Computed values

ordered InTe0.25Se0.5S0.25 in No. 6, Pb at the In position (site 4 of 8), 1 out of 16 | DD-RSH-CAM (remark: doubtful) | net spin moment of the cell: 0.500 μB | largest spin moment on one atom: 0.062 μB
(10-10) IrAl2 surface in No. 189, thickness t = 18.4 Å | r2SCAN+SOC | density of states within about 0.2 eV of the Fermi level: 0.317 states/eV per atom
Ta4Pt in I4/m, neutral Pt vacancy, 25-atom cell | HSE | density of states within about 0.4 eV of the Fermi level: 0.607 states/eV per atom
BaTiO3 (barium titanate) in No. 20, Cs at the Ba position (site 1 of 2), 1 out of 6 | AM05 | theoretical widest gap near the Fermi level: 1.882 eV | theoretical gap between filled and empty levels: 0.000 eV [experimental value: BaTiO3 (perovskite): band gap 3.2 eV (approximate, undoped)]
Y2ScIn3Se6 in No. 12 | HISS (remark: doubtful) | mean electron mass: 0.86 electron masses
Y5Ge3 in P63/mcm, Si substituting for Ge, 1 in 12 | r²SCAN | lattice constant a: 8.494 Å | lattice constant c: 6.439 Å | mean distance from the doped site to its 11 nearest neighbours: 3.220 Å | change in volume per atom: -0.123 %
CaMgScIn in No. 216, Zr at the Sc position, 1 out of 8 | r²SCAN | substitution energy: 0.80 eV
OsTe2 (osmium ditelluride) in No. 58, (100) facet, thickness t = 21.1 Å | HSE | theoretical band gap: 0.00 eV
(101) MgY5Sc4 surface in No. 123, thickness t = 10.2 Å | HSE | work function: 3.23 eV
MgZn2O3 in P-3m1, (10-10) surface, 10.4 Å film | HSE12s | electron affinity: 4.59 eV
Nb5Si2P in No. 69, Zn at the Si position, 1 out of 8 | r2SCAN+rVV10 | density of states within about 0.4 eV of the Fermi level: 0.440 states/eV per atom
TiTaMoRu in F-43m, Bi substituting for Ta, 1 in 8 | HSE12s | density of states within about 0.4 eV of the Fermi level: 0.636 states/eV per atom
NpN (neptunium nitride) in No. 225, neutral vacant N site, simulation box of 32 atoms | r²SCAN | density of states within about 0.4 eV of the Fermi level: 1.325 states/eV per atom | spin polarisation near the Fermi level: 58.28 % | net spin moment of the cell: 52.76 μB | largest spin moment on one atom: 3.371 μB
(11-20) Sc4Au2CuGa surface in No. 166, thickness t = 11.7 Å | HSE | theoretical band gap: 0.00 eV
YPd3Au4 in No. 12, neutral interstitial Y, simulation box of 32 atoms | r2SCAN+SOC (remark: doubtful: a label or description may not fit the structure that was computed) | density of states within about 0.4 eV of the Fermi level: 0.380 states/eV per atom
Zr6BiSb in No. 200, Ag at the Bi position, 1 out of 4 | HISS | density of states within about 0.4 eV of the Fermi level: 0.939 states/eV per atom
In6N3PAs2 in No. 8, neutral In on the As site (site 2 of 2), supercell size: 36 atoms, reference: pure elements | r²SCAN | defect formation energy: 2.06 eV
Hf3TaNb2C6 in C2/m | GGA-PBEsol | volume: 11.5 Å³ per atom
(100) USbTe surface in No. 129, thickness t = 8.5 Å | HSE03 | largest spin moment on one atom: 2.608 μB
L12 Pt3Sn in Pm-3m, Au substituting for Pt, 16.7% Au | WC | density of states within about 0.4 eV of the Fermi level: 0.460 states/eV per atom
Co4AlSi3Ge4 in No. 121 | GGA-PBEsol | energy of formation: -0.36 eV per atom
Ru3Ni2Al5 in P2/m | TPSS (remark: doubtful: it includes the strain energy of another functional's geometry) | energy of formation: -0.71 eV per atom
alpha-MoB2 in P6/mmm | PBEsol+DMFT | largest lasting moment of a d shell in the paramagnet: 0.143 μB | largest instantaneous moment of a d shell: 1.750 μB
(10-10) CsK2At3 surface in No. 164, thickness t = 4.5 Å | r²SCAN | surface energy: 0.20 J/m²
Au8In in C2/m, neutral H interstitial, 27-atom cell | HSE | density of states within about 0.4 eV of the Fermi level: 0.228 states/eV per atom
MgO8Cl2 in P21/c, F substituting for O (site 4 of 4), 1 in 32 | DD-PBE0 | theoretical gap between filled and empty levels: 5.327 eV | net spin moment of the cell: 1 μB | largest spin moment on one atom: 0.211 μB
LaPdSi in No. 198, Sr at the La position, 1 out of 8 | SevenNet-l3i5 (machine-learned potential) | substitution energy: 0.42 eV
Cr3Fe in No. 166 | GGA-PBEsol (remark: without LO-TO splitting) | top optical phonon: 345 cm⁻¹
CsRbOsO4 in No. 82 | PBEsol0 | volume: 26.4 Å³ per atom
ordered Zn0.5Cd0.5InGaSe2Te2 in No. 5 | PET-OMat-S (machine-learned potential) | bulk modulus: 27 GPa
ordered UO2Br0.25Cl0.75, 2D sheet | HSE (remark: doubtful) | electron affinity: 5.11 eV
ZrSe5 in No. 63 | rev-vdW-DF2 | theoretical band gap: 0.00 eV